{"compound": "rhombohedral BaRh2Zn (11-20) surface", "space_group": "No. 160", "system": "thickness t = 10.9 Å", "method": "DFT-PBEsol", "theoretical E_gap [eV]": 0.00}
{"compound": "tetragonal Zr4NiBi2 (101) surface", "space_group": "No. 140", "system": "thickness t = 6.9 Å", "method": "r2SCAN+rVV10", "electronic DOS in a window of about ±0.2 eV centered on the Fermi energy [states/eV per atom]": 0.987}
{"compound": "lacunar spinel V4GaSe8 (001) surface", "space_group": "No. 216", "system": "thickness t = 10.0 Å", "method": "MACE-MPA-0 (machine-learned potential)", "γ_surf [J/m²]": 0.23}
{"compound": "orthorhombic HfTi2Sb (010) surface", "space_group": "No. 63", "system": "thickness t = 10.0 Å", "method": "DFT-r2SCAN", "theoretical E_gap [eV]": 0.00}